Simulation summary

We ran PBE on the (100) facet of titanium orthosilicate (TiSiO$_{4}$) in Cmmm (thickness t = 9.4 Å) and found that its average nearest-neighbor distance ⟨d$_{NN}$⟩ is 1.791 angstrom, its separation of the film's two opposite outermost atomic planes is 8.780 angstrom and its closest atom–atom distance is 1.699 angstrom.
We ran PBEsol on ScTlCaN$_{2}$(11-20) surface in R3m (thickness t = 3.4 Å) and found that its average nearest-neighbor distance ⟨d$_{NN}$⟩ is 2.063 angstrom, its separation of the film's two opposite outermost atomic planes is 1.733 angstrom and its closest atom–atom distance is 1.909 angstrom.
When the (100) surface of WMoSi4 in C2/m (11.8 Å film) is calculated with PBE, the average nearest-neighbor distance ⟨d$_{NN}$⟩ is 2.569 angstrom, the separation of the film's two opposite outermost atomic planes is 10.32 angstrom and the closest atom–atom distance is 2.532 angstrom.
When SrBaSi$_{4}$(100) surface in I-4m2 (thickness t = 6.7 Å) is calculated with PBEsol, the average nearest-neighbor distance ⟨d$_{NN}$⟩ is 2.617 angstrom, the separation of the film's two opposite outermost atomic planes is 4.639 angstrom and the closest atom–atom distance is 2.323 angstrom.
We ran PBEsol on Al$_{4}$PAs$_{2}$Sb(11-20) surface in R3m (thickness t = 6.1 Å) and found that its average nearest-neighbor distance ⟨d$_{NN}$⟩ is 2.438 angstrom, its separation of the film's two opposite outermost atomic planes is 4.985 angstrom and its closest atom–atom distance is 2.323 angstrom.
When ZrGeSi(010) surface in Fdd2 (thickness t = 6.8 Å) is calculated with PBE, the average nearest-neighbor distance ⟨d$_{NN}$⟩ is 2.637 angstrom, the separation of the film's two opposite outermost atomic planes is 4.595 angstrom and the closest atom–atom distance is 2.551 angstrom.
We ran PBEsol on MgGaInO$_{4}$(11-20) surface in R3m (thickness t = 6.7 Å) and found that its average nearest-neighbor distance ⟨d$_{NN}$⟩ is 1.949 angstrom, its separation of the film's two opposite outermost atomic planes is 5.277 angstrom and its closest atom–atom distance is 1.850 angstrom.
When the (110) surface of ScTaRuFe in P4mm (4.4 Å film) is calculated with PBEsol, the average nearest-neighbor distance ⟨d$_{NN}$⟩ is 2.459 angstrom, the separation of the film's two opposite outermost atomic planes is 2.517 angstrom and the closest atom–atom distance is 2.358 angstrom.
When AlCu$_{2}$Ni(11-20) surface in R-3m (thickness t = 7.8 Å) is calculated with PBEsol, the average nearest-neighbor distance ⟨d$_{NN}$⟩ is 2.429 angstrom, the separation of the film's two opposite outermost atomic planes is 7.141 angstrom and the closest atom–atom distance is 2.312 angstrom.
We ran PBE+D3(BJ) on a two-dimensional structure of PtSnS$_{4}$ in P2/m (2L) and found that its average nearest-neighbor distance ⟨d$_{NN}$⟩ is 2.429 angstrom, its vertical height h between the lowest and highest atoms is 8.164 angstrom and its mean interlayer d-spacing is 5.345 angstrom.
We ran PBEsol on a (100) film of NbAsP (about 8 Å thick (on the ordered crystal's own axes), with Sb for the outermost As) and found that its average nearest-neighbor distance ⟨d$_{NN}$⟩ is 2.474 angstrom, its vertical height h between the lowest and highest atoms is 6.400 angstrom and its nearest-neighbor distance between a substituted site and the rest of the film is 2.905 angstrom.
When a two-dimensional structure of Cu$_{2}$STe in P4mm (1 monolayer) is calculated with PBE+D3(BJ), the average nearest-neighbor distance ⟨d$_{NN}$⟩ is 2.373 angstrom, the vertical height h between the lowest and highest atoms is 3.391 angstrom and the lattice parameter a is 3.581 angstrom.
When AlCuCo(110) surface in F-43m (thickness t = 5.8 Å) is calculated with PBEsol, the average nearest-neighbor distance ⟨d$_{NN}$⟩ is 2.328 angstrom, the separation of the film's two opposite outermost atomic planes is 4.556 angstrom and the closest atom–atom distance is 2.237 angstrom.
When the (11-20) surface of Ga3PAsSb in P3m1 (6.1 Å film) is calculated with PBEsol, the average nearest-neighbor distance ⟨d$_{NN}$⟩ is 2.431 angstrom, the separation of the film's two opposite outermost atomic planes is 4.947 angstrom and the closest atom–atom distance is 2.324 angstrom.
We ran PBEsol on face-centered cubic rhodium(110) surface (thickness t = 5.3 Å) and found that its average nearest-neighbor distance ⟨d$_{NN}$⟩ is 2.582 angstrom, its separation of the film's two opposite outermost atomic planes is 3.753 angstrom and its closest atom–atom distance is 2.582 angstrom.
We ran PBE on InScN$_{2}$(110) surface in P4/mmm (thickness t = 11.5 Å) and found that its average nearest-neighbor distance ⟨d$_{NN}$⟩ is 2.251 angstrom, its separation of the film's two opposite outermost atomic planes is 9.307 angstrom and its closest atom–atom distance is 2.166 angstrom.
We ran PBE on a thin (110)-oriented layer of lanthanum dicarbide (LaC$_{2}$) (≈14 Å thick, La → Ce substitution at the outermost La sites) and found that its average nearest-neighbor distance ⟨d$_{NN}$⟩ is 1.746 angstrom, its vertical height h between the lowest and highest atoms is 11.13 angstrom and its nearest-neighbor distance between a substituted site and the rest of the film is 2.645 angstrom.
When TiZrSi$_{4}$(010) surface in Amm2 (thickness t = 5.4 Å) is calculated with PBE, the average nearest-neighbor distance ⟨d$_{NN}$⟩ is 2.520 angstrom, the separation of the film's two opposite outermost atomic planes is 3.939 angstrom and the closest atom–atom distance is 2.380 angstrom.
We ran PBE on Ti$_{2}$ZrHfN$_{4}$(11-20) surface in R-3m (thickness t = 7.8 Å) and found that its average nearest-neighbor distance ⟨d$_{NN}$⟩ is 2.072 angstrom, its separation of the film's two opposite outermost atomic planes is 6.223 angstrom and its closest atom–atom distance is 1.985 angstrom.
When the (10-10) surface of hcp Sc in P63/mmc (17.2 Å film) is calculated with PBE, the average nearest-neighbor distance ⟨d$_{NN}$⟩ is 3.176 angstrom, the separation of the film's two opposite outermost atomic planes is 15.16 angstrom and the closest atom–atom distance is 3.112 angstrom.
We ran PBEsol on NiFe$_{3}$Si$_{2}$(010) surface in Amm2 (thickness t = 3.9 Å) and found that its average nearest-neighbor distance ⟨d$_{NN}$⟩ is 2.322 angstrom, its separation of the film's two opposite outermost atomic planes is 2.373 angstrom and its closest atom–atom distance is 2.297 angstrom.
We ran rev-vdW-DF2 on a two-dimensional structure of Sn$_{2}$Ge$_{2}$SSe$_{3}$ in Pm (2L) and found that its average nearest-neighbor distance ⟨d$_{NN}$⟩ is 2.597 angstrom, its vertical height h between the lowest and highest atoms is 19.59 angstrom and its mean interlayer d-spacing is 11.23 angstrom.
We ran PBEsol on delta′-dititanium nitride(001) surface (thickness t = 6.6 Å) and found that its average nearest-neighbor distance ⟨d$_{NN}$⟩ is 2.034 angstrom, its separation of the film's two opposite outermost atomic planes is 4.631 angstrom and its closest atom–atom distance is 1.978 angstrom.
When Ni$_{2}$GeSi(010) surface in Pmc2$_{1}$ (thickness t = 5.6 Å) is calculated with PBEsol, the average nearest-neighbor distance ⟨d$_{NN}$⟩ is 2.262 angstrom, the separation of the film's two opposite outermost atomic planes is 4.080 angstrom and the closest atom–atom distance is 2.226 angstrom.
When the (010) surface of HfTaNbC3 in Imm2 (6.7 Å film) is calculated with PBEsol, the average nearest-neighbor distance ⟨d$_{NN}$⟩ is 2.177 angstrom, the separation of the film's two opposite outermost atomic planes is 4.598 angstrom and the closest atom–atom distance is 2.079 angstrom.
We ran PBEsol on Al$_{6}$Ni$_{5}$Pd(001) surface in C2/m (thickness t = 12.3 Å) and found that its average nearest-neighbor distance ⟨d$_{NN}$⟩ is 2.464 angstrom, its separation of the film's two opposite outermost atomic planes is 10.48 angstrom and its closest atom–atom distance is 2.407 angstrom.
We ran PBEsol on AlAuS$_{3}$(010) surface in Cc (thickness t = 5.6 Å) and found that its average nearest-neighbor distance ⟨d$_{NN}$⟩ is 2.248 angstrom, its separation of the film's two opposite outermost atomic planes is 3.869 angstrom and its closest atom–atom distance is 2.146 angstrom.
When the (100) facet of bismuth oxytelluride (Bi$_{2}$O$_{2}$Te) in I4/mmm (thickness t = 5.9 Å) is calculated with LDA, the average nearest-neighbor distance ⟨d$_{NN}$⟩ is 2.423 angstrom, the separation of the film's two opposite outermost atomic planes is 3.997 angstrom and the closest atom–atom distance is 2.113 angstrom.
We ran PBEsol on CoMnGe(11-20) surface in P6$_{3}$/mmc (thickness t = 8.0 Å) and found that its average nearest-neighbor distance ⟨d$_{NN}$⟩ is 2.386 angstrom, its separation of the film's two opposite outermost atomic planes is 6.355 angstrom and its closest atom–atom distance is 2.281 angstrom.
We ran PBE+D3(BJ) on a two-dimensional structure of PtSSe in P-3m1 (3L) and found that its average nearest-neighbor distance ⟨d$_{NN}$⟩ is 2.446 angstrom, its vertical height h between the lowest and highest atoms is 12.27 angstrom and its mean interlayer d-spacing is 4.866 angstrom.
We ran PBE on the (110) surface of TiTaRuCo in P4mm (8.7 Å film) and found that its average nearest-neighbor distance ⟨d$_{NN}$⟩ is 2.562 angstrom, its separation of the film's two opposite outermost atomic planes is 6.646 angstrom and its closest atom–atom distance is 2.413 angstrom.
When a two-dimensional structure of Mo$_{2}$WS$_{6}$ in Cm (1 monolayer) is calculated with PBE+D3(BJ), the average nearest-neighbor distance ⟨d$_{NN}$⟩ is 2.405 angstrom, the vertical height h between the lowest and highest atoms is 3.140 angstrom and the lattice parameter a is 5.468 angstrom.